Calculated properties

1. clean GaAs(001) with the c(4×4)β reconstruction, reaction As4(g) → As4* (adsorption of a growth species), periodic surface cell, 1.28 nm²: HSE06-D3(BJ)//r2SCAN+rVV10 (remark: not checked against measurements) adsorption energy E_ads (negative if bound) -0.98 eV
2. gaseous H2NCH2CH2NH2, name: ethylenediamine: PBE0-D3(BJ)//ωB97X-D3(BJ) ionization energy without geometry relaxation 8.79 eV, adiabatic IE 7.81 eV
3. single Mo atom on unsupported pristine monolayer hexagonal BN at 4% equibiaxial tensile strain: HSE06+rVV10 on r2SCAN+rVV10 geometries (remark: the same calculation in r2SCAN+rVV10 missed its lab check) E_ads at the most favorable site, referenced to the isolated atom, positive for binding 0.25 eV, ETS (through-sheet penetration, free atom = 0) 4.52 eV
4. Co(0001) (clean surface), reaction CoCp2 → C10H9Co* + H* (by C-H scission; CoCp2 = bis(cyclopentadienyl)cobalt) at a full inhibitor layer of aniline (bound by aniline → C6H6N* + ½ H2; 2.0 per nm²), surface cell area 1.47 nm², p = 10 Pa: transition-state theory on r2SCAN+rVV10 (remark: not checked against measurements; an unconfirmed saddle; assumes that the H is carried off; its electronic state is in doubt; the inhibitors move aside, over an unknown barrier; with estimated vibrations) log10 of the net turnover frequency in s⁻¹ at 150 °C, neglecting competing reactions -4.1, log10 of the net turnover frequency in s⁻¹ at 250 °C, neglecting competing reactions -3.6, log10 of the net turnover frequency in s⁻¹ at 350 °C, neglecting competing reactions -3.2
5. bare RuAl(110), Cl atom (in Cl2Sn; bonded to Sn) of reacted SnCl4 (split into Cl2Sn (on Ru) and 2 × Cl (on Al and Ru)), coverage 1.00 per nm²: RPBE ΔSCF on r2SCAN+rVV10 geometries (remark: its lab check passed, but had no case like this; other products may be lower; a charge-transfer final state, so the main line may lie higher) Cl 2p3/2 binding energy (referenced to the Fermi level, calibrated to one measured line) 198.05 eV
6. gas-phase dissociative ionization e⁻ + LiCp → Li⁺ + Cp + 2 e⁻: ωB97M-V//ωB97X-D3(BJ) (remark: not checked against measurements) thermochemical onset at 0 K 9.05 eV
7. gaseous InHBr2, name: dibromohydridoindium: ωB97X-D3(BJ) ZPVE 0.212 eV
8. SnO2 (P42/mnm) at a substitutional H doping level of 8.6×10²⁰/cm³ (1.56% of O positions), periodic dopants in charge state q = 0, undoped lattice parameters from r2SCAN, w/o SOC: r2SCAN (remark: not checked against measurements) rigid-band Fermi level above the CBM of the pristine host at the same electron density 1.115 eV, DOS(EF) of the pristine host under equivalent rigid-band electron doping 1.5e+21 per eV per cm³
9. InGaZnO4 in a low-density amorphous state at 5.24 g/cm³, Ga atom (bonded to 4 O; 3.97 Å from the defect) at an O vacancy holding two H (charge +2; as one H on metal and a hydroxyl; the missing O was bonded to 2 In and 2 Zn; nearest metals In at 2.0 Å, In at 2.2 Å, Zn at 2.2 Å, Zn at 2.3 Å and Ga at 3.4 Å): HSE06 on r2SCAN geometries (remark: such values missed their lab check; a learned potential made the glass) NQCC C_Q for Ga-71 21.3 MHz
10. oxygen vacancy with incorporated hydrogen near the interface between amorphous Al2O3 and the amorphous SiO2 beneath it, z = 0.6 Å into amorphous Al2O3, with z = 0 at interface 1: HISS (remark: one site in one model; includes a wider rearrangement of the stack; not checked against measurements) E_bind of H (isolated-atom reference, positive = stable against loss of the atom), same charge +1 with and without the atom 5.23 eV, binding energy of H relative to a free H atom (positive if bound), Fermi level at the CBM of amorphous Al2O3 3.35 eV
11. cubic diamond (C), O(C)–V(C), charge -1, spin 3/2, about Cs symmetry, nucleus: O with 2 C at 1.42 Å, part of the defect, 2.05 Å from the atom with the most spin: r2SCAN on HSE06 geometries (remark: the ground state is unsure; in a test radical the isotropic part was over 25% off the all-electron value) ¹⁷O A_iso -53.9 MHz, anisotropic ¹⁷O hyperfine coupling constant b (A∥ = a + 2b) -6.47 MHz
12. W(110) (clean surface), reaction Ru(EtCp)2 → C14H17Ru* + H* (by C-H scission; Ru(EtCp)2 = bis(ethylcyclopentadienyl)ruthenium) at a full inhibitor layer of pyridine (bound by pyridine → C5H4N* + ½ H2; 4.7 per nm²), less one molecule per cell,, surface cell area 1.48 nm², p = 10 Pa: transition-state theory on r2SCAN+rVV10 (remark: not checked against measurements; the inhibitors move aside, over an unknown barrier; with estimated vibrations) Arrhenius activation energy for reaction from the adsorbed state (250 °C) 1.02 eV, log10(A / s⁻¹) for the reaction from the adsorbed state at 250 °C 12.6, log k (base 10, k in s⁻¹) for the surface reaction from the adsorbed state at 250 °C 2.8, log10 of the reverse rate constant in s⁻¹ at 250 °C 6.2, log10 of the reactive uptake coefficient at 250 °C -4.0
13. gaseous Zn(hfac), name: (hexafluoroacetylacetonato)zinc: ωB97M-V//ωB97X-D3(BJ) (remark: not checked against measurements) adiabatic electron affinity 2.42 eV
14. an isolated pair of neutral Ru and Cs atoms, lowest electronic state found, relative to the separate atoms: scalar-relativistic PBE0 (remark: not checked against measurements) interatomic potential energy U(r) at r = 0.8 Å 667.1 eV, interatomic potential energy U(r) at r = 0.9 Å 424.3 eV, interatomic potential energy U(r) at r = 1 Å 272.7 eV, interatomic potential energy U(r) at r = 1.1 Å 174.3 eV, interatomic potential energy U(r) at r = 1.2 Å 112.1 eV, interatomic potential energy U(r) at r = 1.3 Å 72.40 eV
15. Pd3In (Pm-3m), (001) top surface, current along [100], single crystal with fully diffuse surfaces: r2SCAN + a Boltzmann size-effect model (remark: not checked against measurements; its bulk resistivity comes from a calculation that missed its lab check) 295 K resistivity of a 5 nm-thick film 21.9 μΩ·cm, 295 K resistivity of a 10 nm-thick film 16.1 μΩ·cm, 295 K resistivity of a 20 nm-thick film 12.9 μΩ·cm
16. Al2O3 on Al0.25Ga0.75N(0001), Al atom (bonded to 2 O at 1.80 to 1.87 Å and 2 N at 1.88 to 1.90 Å; 1.9 Å from the defect's centre; 0.8 Å into the Al0.25Ga0.75N from the interface at the Ga face (0001) of Al0.25Ga0.75N) at an N vacancy (charge +1; 1.5 Å into the Al0.25Ga0.75N from the interface at the Ga face (0001) of Al0.25Ga0.75N) in a stack: PBEsol ΔSCF on HSE06 geometries (remark: atoms' shifts narrowly missed their lab check; one small model of the interface; the glass has partly ordered; includes a wider rearrangement of the stack; atoms move off their sites; the frozen core made Al's shifts 12% off in test molecules) ΔEB(Al 2p) relative to the same atom in the defect-free system 0.57 eV, Al 2p ΔBE, initial-state part (with defect minus without, same atom) 0.51 eV, Al 2p chemical shift due to final-state effects, relative to the same atom in the defect-free system 0.06 eV
17. solid W(C4H6)(CO)4 (C4H6 has SMILES C=CC=C), hypothetical molecular crystal, P-1, primitive cell containing 2 f.u., structure prototype: the Cr analog: rev-vdW-DF2 (remark: this method missed its lab check on differences between like compounds) ZPE correction to the sublimation energy -3.5 kJ mol⁻¹
18. Sn in place of Al at the 180° domain wall on (11-20) in wurtzite AlN, the armchair inversion boundary, charge +1, one defect per 107 Å² of wall: r2SCAN+rVV10 (remark: not checked against measurements; uncorrected for its images' field, which can attract the wall) energy of attraction between the defect and the domain wall (negative if they repel) -0.001 eV, energy difference between the two domains (absolute value) 0.000 eV
19. the gas-phase dissociative ionization e⁻ + ZnCl(OH) → Zn(OH) + Cl⁺ + 2 e⁻: ωB97M-V//ωB97X-D3(BJ) (remark: not checked against measurements) thermochemical onset at 0 K 17.49 eV
20. a-In–Ga–Zn–O with cation ratio In:Ga:Zn = 1:3:2, O atom (neighbours Ga at 1.80 Å (which has 4 O), In at 2.05 Å (5 O), Zn at 2.18 Å (5 O); 2.7 Å from the defect) at interstitial H (charge -1; as H on metal; nearest metals Zn at 1.6 Å, Ga at 1.8 Å, Zn at 2.8 Å, Zn at 2.9 Å and Ga at 2.9 Å): LAK on r2SCAN geometries (remark: such values missed their lab check; a learned potential made the glass; usually not the lowest form at this charge) nuclear quadrupole coupling constant C_Q of ¹⁷O 4.92 MHz, EFG asymmetry parameter η 0.55
21. unsupported (001) nanosheet comprising 6 cationic layers of t-HfO2 (P42/nmc), indices for (a, b, c) = (3.6, 3.6, 5.2) Å, substitutional NH on O sites, 2 per 25 Å² on each side: r2SCAN on r2SCAN+rVV10 geometries (remark: not checked against measurements; it may have no barrier to the lower form; sensitive to the arrangement of H; only metastable) abs. face-to-face vacuum-level offset 0.00 eV
22. a regular As-As bond near the interface of Al2O3 on As-terminated In0.5Ga0.5As(001), 1.2 Å into the In0.5Ga0.5As from interface 1, the upper As-terminated (001) face of In0.5Ga0.5As against Al2O3, at a site bonded to 1 As + 1 Ga + 1 In: HISS (remark: one site in one model; shallow levels aren't counted) most stable defect charge state with the Fermi energy at the valence-band maximum of In0.5Ga0.5As 1 e, lowest-energy charge state with the Fermi level at the In0.5Ga0.5As CBM 0.00 e
23. wurtzite CdSe, As(Cd) defect: HSE06 (remark: spin-orbit coupling matters here, and is left out; a charge may not be stable) (2+/1+) defect level above the top of the valence band 0.10 eV, (2+/1+) defect level below the bottom of the conduction band 1.49 eV
24. product complex for the gas-phase silylation reaction Nb(CH3O)5 + Si2H6 → Nb(CH3O)4(SiH3) + SiH3OCH3, singlet spin state: ωB97X-D3(BJ) S_rel (298 K, 1 bar, separated reactants as zero) -189.3 J/(mol K), length of the additional O-Si bond between the two reactants 1.94 angstrom, O-Si Mayer bond order (extra bond between the reactants) 0.51, q_Hirshfeld (first reactant fragment) 0.27 e
25. gaseous CH2CHC(O)CHCHCCH, 10 Pa in N2 carrier gas at 100 Pa: unimolecular rate theory on PBE0-D3(BJ) (remark: the same calculation in ωB97M-V missed its lab check on main-group rates; faster routes may be missing) log10 of an upper bound on the total one-step unimolecular decomposition rate in s⁻¹ at 100 °C -28.7, log10 of an upper bound on the total one-step unimolecular decomposition rate in s⁻¹ at 200 °C -18.4, log10 of an upper bound on the total one-step unimolecular decomposition rate in s⁻¹ at 300 °C -11.6, log10 of an upper bound on the total one-step unimolecular decomposition rate in s⁻¹ at 400 °C -6.9, lower bound on the temperature at which the total one-step unimolecular decomposition rate reaches 0.01 s⁻¹ 550 °C
26. gas-phase reaction WO2(OEt)2 → WO2(OEt) + OEt: r2SCAN-D4//PBE0-D3(BJ) (remark: not checked against measurements) bond-breaking enthalpy at 298 K 433.9 kJ mol⁻¹
27. wurtzite-structure GaN containing 2.08 at.% lithium and 4.17 at.% silicon relative to total cations, zero external stress, random alloy modelled by one Ga45Si2LiN48 SQS, no domain walls: HSE06 (remark: not checked against measurements) stiffness tensor element c11 363 GPa, stiffness tensor element c12 131 GPa, stiffness tensor element c13 95 GPa, stiffness tensor element c33 394 GPa, stiffness tensor element c44 100 GPa
28. O-transfer step from adsorbed MoOBr3 to the Mo(321) surface, MoOBr3* → MoBr3* + O*: harmonic transition-state theory on RPBE//rev-vdW-DF2 (remark: further bonds break past the saddle) log10 of the forward rate constant in s⁻¹ at 200 °C 8.5, log10 of the forward rate constant in s⁻¹ at 300 °C 9.4, log10 of the forward rate constant in s⁻¹ at 400 °C 10.1
29. rhombohedral Bi2Te3 (R-3m, no. 166), Cl(Te) defect, 3a site, CN = 6 (Bi), d_avg = 3.27 Å: r2SCAN+rVV10 Bader charge of the Cl atom in charge state +1 -0.72 e
30. amorphous SiO2 with 4.1 OH groups/nm², C atom (in C11H24HfN3; bonded to H, 2 C and Hf; one of 5 alike) of reacted HfCp(NMe2)3 (turned into C11H24HfN3 (with H from the slab, on O)), surface concentration Γ = 0.69 nm⁻²: r2SCAN ΔSCF on r2SCAN+rVV10 geometries (remark: not checked against measurements; one small patch, and a learned potential made the glass; the surface is metastable, as it has a lower form; other products may be lower) C 1s binding energy shift relative to C bonded to H, 2 C and Hf in gas-phase HfCp(NMe2)3 0.23 eV, initial-state part of the C 1s shift (relative to C bonded to H, 2 C and Hf in gaseous HfCp(NMe2)3) 0.75 eV, final-state (screening) part of the C 1s shift (relative to C bonded to H, 2 C and Hf in gaseous HfCp(NMe2)3) -0.52 eV
31. isolated system of one neutral tantalum atom and one neutral osmium atom, zero of energy at infinitely separated atoms, lowest electronic state obtained: scalar-relativistic ωB97M-V (remark: not checked against measurements; lacks spin-orbit coupling, which matters here) interatomic potential energy U(r) at r = 1.8 Å -1.809 eV, interatomic potential energy U(r) at r = 2 Å -3.562 eV
32. InP, V(In) defect, spin-polarized, total moment 2 μB at charge state -1 and 1 μB at charge state -2: HSE06 (remark: the same atoms are lower as another defect; the spin is unsure; such energies were too low in their lab check) vertical PL energy, conduction band electron captured by the defect at q = -1 0.28 eV, E_abs for hole photoemission to the valence band from q = -1 (vertical) 1.07 eV